DFT results

r2SCAN+rVV10 run on Ba₂LuInSe₅ in Cmc2₁ finished: magnetization M = 0.00 μB per atom
r2SCAN meta-GGA run on TiNiAs in P4/nmm finished: bulk modulus B = 173 GPa
a study of an altermagnet's splitting in HSE06 (with r2SCAN's k-mesh correction) run on AgCoF₅ in C2/c (remark: from a coarse k-mesh) finished: mean AM spin splitting at the HSE06 level = 0.019 eV
r2SCAN+D4 run on HgBr in I4/mmm finished: theoretical band gap = 2.33 eV
r2SCAN+U run on Ra₂HfWO₆ in P4/mbm finished: shear modulus μ = 95.5 GPa, E = 241 GPa
r2SCAN+D4 run on PtAu₂I₄ in I4/m finished: volume per atom = 39.9 Å³ per atom
r2SCAN meta-GGA run on Cs₄V₂O₇ in C2/m finished: E_f = -2.47 eV/atom
r2SCAN meta-GGA run on Cr₅BS₈ in F4̄3m finished: E_f = -0.83 eV/atom
r2SCAN meta-GGA run on Na₅Cu₄O₉ in P1̄ finished: volumetric mass density = 4.40 g/cc, E_compound − E_competing phases = 100 meV/atom, cohesive energy per atom = 3.65 eV/atom
r2SCAN+U run on Zn₃Fe₃O₈ in C2/m finished: volumetric mass density = 5.45 g/cc, E_compound − E_competing phases = 37 meV/atom, total DOS at the Fermi energy = 0.15 per eV per atom
HSE06, on the structure from r2SCAN run on ZnTiN2 in P3m1 finished: ion-clamped dielectric constant from the HSE06 hybrid functional = 8.96
r2SCAN+U run on Au₃Mo₂F₂₀ in P4/m finished: magnetization M = 0.00 μB per atom
the RPA on two polymorphs (on PBEsol's orbitals) run on TlI in Fm3̄m finished: ΔE_RPA (this structure minus the other) = 6 meV/atom
r2SCAN+U run on CsLi₂FeF₆ in R3̄m finished: E_f = -2.92 eV/atom
G0W0 with the Bethe-Salpeter equation (from r2SCAN) run on γ-Li₃PS₄ finished: theoretical optical band gap (G0W0-BSE) = 4.15 eV, lowest direct exciton energy (G0W0+BSE) = 4.15 eV, theoretical E_b of the optical-gap exciton = 0.81 eV
r2SCAN meta-GGA run on FeBe₂H₆ in P3̄1m, spin-paired calculation finished: theoretical band gap = 1.01 eV